| formula | system | method | energy relative to the unstrained structure [meV per atom] | uniaxial stress (tension positive) [N/m] |
|---|---|---|---|---|
| WMoS4 | sheet, +3% uniaxial strain in its plane, at right angles to a shortest lattice vector, other dimensions held | vdW-DF | 10.25 | 3.486 |